DFT results

r²SCAN predicts that CaBe2Ge2-type ThNi₂P₂ has a resistivity–mean free path product along the worst axis of 39.6 ×10⁻¹⁶ Ω m².